Calculated properties

formula & case & functional & remark & highest harmonic wavenumber of the defect's atoms, with the host held [cm-1] & Bader charge of that N [e] \\
\hline
single N-for-O substitution in an amorphous oxide with cation composition In:Ga:Zn = 2:1:3 & charge -1, as a nitride ion, with N bonded to Ga at 1.86 Å, Zn at 1.93 Å, Ga at 1.98 Å, Zn at 2.15 Å & DFT-r2SCAN & a learned potential made the glass & 725 & -1.55 \\
nitrogen substituting for oxygen in amorphous InGaZnO4 & charge -1, as a nitride ion, with N bonded to Ga at 1.82 Å, Ga at 1.84 Å, Zn at 1.90 Å & DFT-r2SCAN & a learned potential made the glass & 777 & -1.53 \\